DFT results

| compound | system | functional | remark | characteristic distance from Ta to its nearest Ta neighbour [angstrom] | characteristic distance from Ta to its nearest C neighbour [angstrom] | characteristic distance from Ta to its nearest Ru neighbour [angstrom] | characteristic distance from C to its nearest C neighbour [angstrom] | characteristic distance from C to its nearest Ru neighbour [angstrom] | characteristic distance from Ru to its nearest Ru neighbour [angstrom] |
|---|---|---|---|---|---|---|---|---|---|
| Ru48Ta12C40 (amorphous) | quenched from the melt | PBEsol | some light atoms bonded to each other; a learned potential made the glass | 3.09 | 2.15 | 2.63 | 2.79 | 2.00 | 2.64 |